Simulation summary

At the MACE-MPA-0 (machine-learned potential) level, Ni4SnY in Cmmm, orthorhombic shows a volume per atom of 15.4 Å3/atom.